First-principles data

triclinic BiK3O(011) surface (P1)
functional: r2SCAN
surface energy σ: 0.23 J/m^2